Computed values

crystal & symmetry & lab value & method & remark & net spin moment [μB per atom] \\
\hline
LaAuO₂ & Cmcm, #63 & - & r2SCAN+rVV10 & - & 0.00 \\
ScB₃O₆ & C2, #5 & - & r2SCAN meta-GGA & - & 0.00 \\
LiCu(CN)2 & R-3m & - & r2SCAN meta-GGA & - & 0.00 \\
Th₂OsN₄ & I4/mmm, #139 & - & DFT (PBEsol) & - & 0.00 \\
Ti2ReB2 & P4/mbm & - & DFT (PBE) & - & 0.00 \\
LaMn₂O₅(OH) & Cm, #8 & - & r2SCAN+rVV10 & - & 0.00 \\
Na₂PtSe₂ & Cmc2₁, #36 & - & r2SCAN+rVV10 & - & 0.00 \\
Li₂CuO₂(O₂) & C2/m, #12 & - & DFT (PBE) & - & 0.14 \\
Na₂CuP & P6₃/mmc, #194 & - & HSE06 hybrid DFT & - & 0.00 \\
MgAl2S4 & Fd-3m & - & HSE06 hybrid DFT & - & 0.00 \\
Ca₂ThBr₆ & P2₁/m, #11 & - & r2SCAN+rVV10 & - & 0.00 \\
Lu₂Po₂Se & R3̄m, #166 & - & r2SCAN+rVV10 & - & 0.00 \\
MnCl₂·2H₂O & C2/m, #12 & - & r2SCAN+rVV10 & - & 0.00 \\
PbVO₃ & I4₁md, #109 & - & r2SCAN+rVV10 & - & 0.10 \\
CsCuCdSe2 & I-4m2 & - & r2SCAN meta-GGA & - & 0.00 \\
BaNiSiP₂ & I4̄m2, #119 & - & r2SCAN meta-GGA & - & 0.00 \\
SrPtSc2S6 & P-1 & - & r2SCAN+rVV10 & - & 0.00 \\
tetragonal LaC₂ & I4/mmm, #139 & - & DFT (PBE) & - & 0.00 \\
Y₃Mn₄ZnAl & C2/m, #12 & - & r2SCAN+rVV10 & - & 0.74 \\
KLu(CO₃)₂ & C2/c, #15 & - & r2SCAN+rVV10 & - & 0.00 \\
PtB & P6₃/mmc, #194 & - & DFT (PBE) & - & 0.00 \\
MnAu₂ & I4/mmm, #139 & saturation moment per atom = 1.16 μB (in a saturating field, field-induced ferromagnetic state, above 20 kOe) & r2SCAN meta-GGA & the magnetic order is undecided & 1.40 \\
Cd₂GaSi₂As₅ & C2, #5 & - & r2SCAN meta-GGA & - & 0.00 \\
NiTcO₃ & R3̄, #148 & - & r2SCAN meta-GGA & the magnetic order is undecided & 0.00 \\
Gd₅Pt₂In₄ & Pbam, #55 & - & r2SCAN meta-GGA & the magnetic order is undecided & 0.73 \\
Lu₂Mo₃O₁₂ & C2/c, #15 & - & r2SCAN meta-GGA & - & 0.00 \\
Na3Os4O12 & R-3m & - & r2SCAN meta-GGA & - & 0.00 \\
Li2CO3 & Cmc21 & - & HSE06 hybrid DFT & - & 0.00 \\
KNa₂LiBe₂F₈ & P3̄m1, #164 & - & r2SCAN meta-GGA & - & 0.00 \\
Fe₂Al₂O₅(OH)₃ & Pm, #6 & - & r2SCAN+rVV10 & - & 0.00 \\
scheelite-type KRuO₄ & - & - & DFT (PBE) & - & 0.17 \\
TaMn₆Ir₆ & Cmmm, #65 & - & r2SCAN meta-GGA & - & 0.00 \\